Simulation summary

ordered In0.25Ga0.625Al0.125N (P3m1, #156), +0.8% biaxial strain in the (0001) plane | DFT (PBE) | CBM effective mass 0.12 m₀